Computed values

rev-vdW-DF2 gives MoOF4 adsorbed on Mo(110) precovered with 23.2 B per nm² (1.12 nm² cell) a longest Mo-F bond length within the adsorbate of 1.87 Å and a Mo-O bond length within the adsorbate of 1.67 Å.